tetragonal GaAg2SrGe (I4mm) by DFT (PBEsol) -> bulk modulus 69 GPa
cubic Rb3PTe4 (I-43m) by HSE06 hybrid DFT -> calculated band gap 1.53 eV